{"formula": "Y10Ge3Bi3", "sg": "P-62m, hexagonal", "xc": "r2SCAN+rVV10", "D_calc [g/cm^3]": 6.71, "energy above the lowest-energy combination of other phases [meV per atom]": 47, "atomization energy per atom [eV per atom]": 4.84, "density of states at the Fermi energy [per eV per atom]": 0.70}